Simulation summary

Within r²SCAN, LaAl2 in P6/mmm is found to have a nearest neighbours (Al–Al) of 2.58 Å and a nearest neighbours (La–Al) of 3.41 Å.

CoMgO3 in No. 2 was studied in r²SCAN+U, where its mean Bader basin volume (Mg) equals 4.6 Å³, its mean Bader basin volume (Co) equals 6.7 Å³ and its mean Bader basin volume (O) equals 11.9 Å³.

Within r²SCAN, CInY2 in No. 166 is found to have a field gradient Vzz (C) of 0.52 ×10²¹ V/m² and a field gradient's asymmetry (C) of 0.00.

Within r²SCAN, CeMnSi2 in No. 63 is found to have a mean Bader basin volume (Ce) of 20.5 Å³, a mean Bader basin volume (Mn) of 13.9 Å³ and a mean Bader basin volume (Si) of 20.1 Å³.

Within HSE06, Cs2Mo5O16 in No. 15 is found to have a theoretical least direct gap of 4.40 eV and a theoretical band gap with spin-orbit coupling of 4.39 eV.

BaRhS2 in Cmcm was studied in r²SCAN+rVV10, where its magnetic moment equals 0.09 μB per atom.

Within r²SCAN, Ca2Au4InGe3 in P-4m2 is found to have a plasma frequency of 5.26 eV, a rms Fermi velocity of 7.86 ×10⁵ m/s, a resistivity times mean free path of 14.2 ×10⁻¹⁶ Ω m², a lowest plasma frequency of 5.05 eV, a highest plasma frequency of 5.37 eV and a resistivity times mean free path along best axis of 13.3 ×10⁻¹⁶ Ω m².

Within r²SCAN, La2NiRh2 in No. 64 is found to have a states at the Fermi level per eV per atom of its element (La 5d) of 0.38, a states at the Fermi level per eV per atom of its element (La 4f) of 0.032, a states at the Fermi level per eV per atom of its element (Ni 3d) of 0.53 and a states at the Fermi level per eV per atom of its element (Rh 4d) of 0.24.

Within r²SCAN, Sr3Ga2 in C2/c is found to have a theoretical band gap of 0.00 eV.

Within r²SCAN, Ca6In5Pd in No. 71 is found to have a mean Bader charge (Ca) of 1.31 e, a mean Bader charge (Pd) of -1.64 e and a mean Bader charge (In) of -1.25 e.

Within r²SCAN, Ba3O9Pa2Sr in No. 5 is found to have an electron effective mass of 19.00 electron masses.

Within r²SCAN, AuCa4Pd in No. 15 is found to have a resistivity times mean free path along worst axis of 34.4 ×10⁻¹⁶ Ω m².